Calculated properties

Ba3In2P4 [C2/c]
functional: perturbation theory for the dielectric response (r2SCAN)
clamped-ion dielectric constant ε∞ for polaron modeling: 8.49

Rb2ZnPdF6 [I4/m]
functional: perturbation theory for the dielectric response (r2SCAN)
clamped-ion dielectric constant ε∞ for polaron modeling: 2.83